| Crystal | Space group | Functional | Result | experiment |
|---|---|---|---|---|
| S3O4Cl4 | P1 | rev-vdW-DF2 | D<sub>calc</sub> 1.97 g/cm3 | - |
| Zn<sub>2</sub>Cd<sub>2</sub>RbSb<sub>3</sub> | P4mm | r2SCAN+rVV10 | D<sub>calc</sub> 5.85 g/cm3; formation energy with respect to competing phases 24 meV/atom; cohesive energy per atom 2.12 eV per atom; electronic DOS g(E<sub>F</sub>) 0.15 per eV per atom | - |
| Cr<sub>2</sub>Rb<sub>3</sub>H<sub>9</sub> | R3m | r2SCAN+rVV10 | D<sub>calc</sub> 2.82 g/cm3; formation energy with respect to competing phases -23 meV/atom; cohesive energy per atom 2.45 eV per atom | - |
| La4N2Se3 | C2/c | r2SCAN meta-GGA | D<sub>calc</sub> 5.92 g/cm3; formation energy with respect to competing phases -70 meV/atom; cohesive energy per atom 5.79 eV per atom | - |
| ZnCuBS<sub>3</sub> | Cc | r2SCAN meta-GGA | D<sub>calc</sub> 4.12 g/cm3; formation energy with respect to competing phases 27 meV/atom; cohesive energy per atom 4.00 eV per atom | - |
| RuLu<sub>2</sub>LiO<sub>6</sub> | P2<sub>1</sub>/c | r2SCAN meta-GGA | D<sub>calc</sub> 8.45 g/cm3; formation energy with respect to competing phases -13 meV/atom; cohesive energy per atom 6.05 eV per atom | - |
| tungsten(VI) dichloride dioxide (WO<sub>2</sub>Cl<sub>2</sub>) | Fmm2 | r2SCAN+rVV10 | D<sub>calc</sub> 4.62 g/cm3; formation energy with respect to competing phases -17 meV/atom; cohesive energy per atom 5.16 eV per atom | WO2Cl2 (orthorhombic): density = 4.67 g/cm³ (298 K) |
| AuLiS | Fddd | r2SCAN meta-GGA | D<sub>calc</sub> 6.86 g/cm3; formation energy with respect to competing phases -6 meV/atom; cohesive energy per atom 3.48 eV per atom | - |
| TiFeCoGa | F-43m | DFT (PBE) | D<sub>calc</sub> 7.87 g/cm3; formation energy with respect to competing phases -33 meV/atom; cohesive energy per atom 4.93 eV per atom; electronic DOS g(E<sub>F</sub>) 0.11 per eV per atom | - |
| pyrophyllite dehydroxylate (Al<sub>2</sub>Si<sub>4</sub>O<sub>11</sub>) | P-1 | DFT (PBE) | D<sub>calc</sub> 2.32 g/cm3; formation energy with respect to competing phases 28 meV/atom; cohesive energy per atom 6.32 eV per atom | - |
| orthorhombic zinc silicon nitride | Pna2<sub>1</sub> | r2SCAN meta-GGA | D<sub>calc</sub> 4.91 g/cm3; formation energy with respect to competing phases -206 meV/atom; cohesive energy per atom 4.90 eV per atom | - |
| La<sub>2</sub>PI<sub>2</sub> | P-3m1 | r2SCAN+rVV10 | D<sub>calc</sub> 5.29 g/cm3; formation energy with respect to competing phases -53 meV/atom; cohesive energy per atom 4.81 eV per atom; electronic DOS g(E<sub>F</sub>) 0.35 per eV per atom | - |
| K2BiTaO6 | Cmmm | r2SCAN meta-GGA | D<sub>calc</sub> 6.93 g/cm3; formation energy with respect to competing phases 46 meV/atom; cohesive energy per atom 4.96 eV per atom | - |
| lanthanum gallate (LaGaO<sub>3</sub>) | Cmcm | r2SCAN meta-GGA | D<sub>calc</sub> 7.07 g/cm3; formation energy with respect to competing phases 184 meV/atom; cohesive energy per atom 5.84 eV per atom | LaGaO3 (perovskite, Pnma): density = 7.208 g/cm³ (from unit-cell volume) |
| PdZrH<sub>3</sub> | Cmcm | r2SCAN meta-GGA | D<sub>calc</sub> 7.36 g/cm3; formation energy with respect to competing phases 24 meV/atom; cohesive energy per atom 3.81 eV per atom; electronic DOS g(E<sub>F</sub>) 0.26 per eV per atom | - |
| CsAsS2 | R3m | r2SCAN meta-GGA | D<sub>calc</sub> 2.90 g/cm3; formation energy with respect to competing phases 79 meV/atom; cohesive energy per atom 3.09 eV per atom | - |